Calculated properties

Crystal & Space group & Case & Method & Remark & Result \\
\hline
erniggliite (Tl$_2$As$_2$SnS$_6$) & - & (0001) plane strained biaxially by -1.2% & PET-OMAD-S (machine-learned potential) & - & ΔE vs. the undeformed cell 2.088 meV/atom; mean biaxial stress (tension positive) -1.109 GPa \\
ordered Mg$_{0.5}$Zn$_{0.5}$O & P3m1, trigonal & uniaxial ε_[0001] = -3%, ε$_⊥$ = 0 & rigid-ion Morse (force field) & - & ΔE vs. the undeformed cell 4.674 meV/atom; uniaxial stress σ (positive in tension) -4.088 GPa \\
ordered Si$_{0.625}$Ge$_{0.375}$ & P-43m, cubic & uniaxial strain ε = -2.25% along [110] & DFT-PBEsol & - & ΔE vs. the undeformed cell 5.098 meV/atom; uniaxial stress σ (positive in tension) -3.462 GPa \\
IrV$_3$O$_6$ & R3m, rhombohedral & (0001) plane strained biaxially by +3% & PET-OMAD-S (machine-learned potential) & - & ΔE vs. the undeformed cell 26.52 meV/atom; mean biaxial stress (tension positive) 7.660 GPa \\
cubic SrTiO$_3$ & Pm-3m, cubic & (001) plane strained biaxially by +1.6% & DFT-PBE & - & ΔE vs. the undeformed cell 6.161 meV/atom; mean biaxial stress (tension positive) 5.144 GPa \\
Pt$_2$TlS$_3$ & P-3m1, trigonal & biaxially strained by +1.5% in the (0001) plane, cell otherwise fixed & SevenNet-l3i5 (machine-learned potential) & - & ΔE vs. the undeformed cell 3.445 meV/atom; mean biaxial stress (tension positive) 1.528 GPa \\
TiMo2 & Fmmm & +0.5% biaxial strain in the (010) plane & MACE-MPA-0 (machine-learned potential) & - & ΔE vs. the undeformed cell 0.783 meV/atom; mean biaxial stress (tension positive) 1.563 GPa \\
Hf2V3N5 & R-3m & +0.8% biaxial strain in the (0001) plane & SevenNet-l3i5 (machine-learned potential) & - & ΔE vs. the undeformed cell 1.234 meV/atom; mean biaxial stress (tension positive) 2.531 GPa \\
Ta & Im-3m, cubic & (110) plane strained biaxially by +1.5% & TPSS & doubtful & ΔE vs. the undeformed cell 7.344 meV/atom \\
Ti3C2Si & P63/mmc & -1.5% biaxial strain in the (0001) plane & CHGNet 0.3.0 (machine-learned potential) & - & ΔE vs. the undeformed cell 3.723 meV/atom; mean biaxial stress (tension positive) -3.452 GPa \\
ordered W$_{0.75}$Mo$_{0.25}$Ge$_{0.25}$Si$_{1.75}$ & Amm2, orthorhombic & biaxially strained by +3% in the (010) plane, cell otherwise fixed & PET-OMat-S (machine-learned potential) & - & ΔE vs. the undeformed cell 35.24 meV/atom; mean biaxial stress (tension positive) 12.71 GPa \\
HfSnS$_4$ & P2/m, monoclinic & (100) plane strained biaxially by +1.5% & SevenNet-l3i5+D3(BJ) (machine-learned potential) & - & ΔE vs. the undeformed cell 4.282 meV/atom; mean biaxial stress (tension positive) 2.018 GPa \\
Fe3RhCo2 & Pmma & +1.6% uniaxial strain along [001] & MACE-MPA-0 (machine-learned potential) & - & ΔE vs. the undeformed cell 1.345 meV/atom; uniaxial stress σ (positive in tension) 2.112 GPa \\
AlN & - & uniaxial strain ε = -2.25% along [11-20] & MEAM (force field) & - & ΔE vs. the undeformed cell 3.455 meV/atom; uniaxial stress σ (positive in tension) -4.893 GPa \\
ordered AlP$_{0.25}$As$_{0.5}$Sb$_{0.25}$ & Pmm2, orthorhombic & uniaxial strain ε = +0.8% along [100] & PBE+D4 & - & ΔE vs. the undeformed cell 0.497 meV/atom; uniaxial stress σ (positive in tension) 0.827 GPa \\
ordered In$_{0.5}$Al$_{0.5}$N & P3m1, trigonal & uniaxial ε_[0001] = +1%, ε$_⊥$ = 0 & DFT-PBEsol & - & ΔE vs. the undeformed cell 1.236 meV/atom; uniaxial stress σ (positive in tension) 3.284 GPa \\